First-principles data

Si(001) surface with an additional 3 Ge and 1 Si (configuration 963231); PBEsol; total energy change from the initial state: -1.46 eV